## orthorhombic La3Tl5 (Cmcm, #63), (111) face, same facet, different termination
r2SCAN meta-GGA results
surface energy γ: 0.8 J/m²

## TlHg2TaO6 (R-3), (10-14) surface
r2SCAN+rVV10 results
surface energy γ: 1.0 J/m²